Calculated properties

Calculations on GdRbFr$_{2}$Cl$_{6}$ (Fm$\bar{3}$m) with r2SCAN+rVV10 shifted to the HSE06 gap yield a photon energy at which the direct absorption coefficient reaches 10 μm⁻¹ of 7.27 eV, an absorption coefficient at 589 nm from direct transitions of 0.00 per μm and a maximum theoretical PV efficiency for a 0.5-micrometer-thick absorber (direct absorption only) of 0.0 %.
Calculations on InIr$_{8}$La$_{3}$ (R3m) with r2SCAN yield an average Bader volume of La of 18.4 Å^3, an average Bader volume of Ir of 18.9 Å^3 and an average Bader volume of In of 17.0 Å^3.
With r2SCAN, we obtain for Ti$_{2}$ZrPb$_{3}$O$_{9}$ (Pmm2) an energy separation ΔE to the next valence band of 0.62 eV.
With r2SCAN, we obtain for Ga$_{2}$Rh$_{2}$Sr (Fddd) a PDOS(E$_{F}$) of strontium 4d orbitals per eV per atom of Sr of 0.012, a PDOS(E$_{F}$) of rhodium 4d orbitals per eV per atom of Rh of 0.015, a PDOS(E$_{F}$) of gallium 4s orbitals per eV per atom of Ga of 0.003 and a PDOS(E$_{F}$) of gallium 4p orbitals per eV per atom of Ga of 0.013.
With r2SCAN, we obtain for IrNiMgSc (F$\bar{4}$3m) an absorptive part of the interband relative permittivity at 0.5 eV of 170, an absorptive part of the interband relative permittivity at 0.75 eV of 65, an absorptive part of the interband relative permittivity at 1 eV of 45, an absorptive part of the interband relative permittivity at 1.25 eV of 30, an absorptive part of the interband relative permittivity at 1.5 eV of 18 and an absorptive part of the interband relative permittivity at 2 eV of 10.
With r2SCAN, we obtain for MnCeLi$_{2}$S$_{4}$ (Imma) an atomic volume of 19.3 Å3/atom.
With r2SCAN, we obtain for PuPaMg$_{2}$O$_{8}$ (Cmmm) an average Bader volume of Mg of 5.0 Å^3, an average Bader volume of Pa of 15.9 Å^3, an average Bader volume of Pu of 13.0 Å^3 and an average Bader volume of O of 14.1 Å^3.
Calculations on NH$_{4}$VBr$_{3}$ (P6$_{3}$) with r2SCAN+U+rVV10 shifted to the HSE06 gap yield a photon energy at which the direct absorption coefficient reaches 1 μm⁻¹ of 4.22 eV, a theoretical onset energy in excess of the band gap E$_{g}$ of 0.10 eV, a photon energy at which the direct absorption coefficient reaches 10 μm⁻¹ of 5.12 eV, an absorption coefficient at 589 nm from direct transitions of 0.00 per μm and a maximum theoretical PV efficiency for a 0.5-micrometer-thick absorber (direct absorption only) of 0.0 %.
With r2SCAN, we obtain for V3CoNi12 (P4/mmm) a mean Bader charge on vanadium atoms of 1.16 e, a mean Bader charge on cobalt atoms of 0.26 e and a mean Bader charge on nickel atoms of -0.31 e.
With r2SCAN, we obtain for InPd$_{5}$Te (P4/mmm) a shear modulus of 37.7 GPa, a Young's modulus of 104 GPa, a Poisson's ratio ν of 0.38, a mass per unit volume of 10.5 g/cm^3, an incompressibility K of 138 GPa and a universal anisotropic index of 1.1.
With r2SCAN, we obtain for MgHfPd2Sb2 (I-42d) a per-atom electron population of the occupied Sb(5p) states of 3.9 and an occupied Sb 5p band center relative to the valence band maximum of -3.85 eV.
With r2SCAN, we obtain for Ba5Au2Zn (I4/mcm) (remark: metallic, and in good metals electrons carry most of the heat) a B/G ratio of 3.48, a longitudinal sound velocity v$_{L}$ of 2.15 km s⁻¹, a shear wave velocity of 0.98 km s⁻¹, a mean sound velocity v$_{m}$ of 1.11 km s⁻¹, a Debye temperature θ$_{D}$ of 96 K and a κ$_{L}$,min of 0.20 W/(m K).